{"formula": "SiAs2Se5", "sg": "#194", "xc": "r2SCAN+rVV10", "net magnetization [μ_B/atom]": 0.00}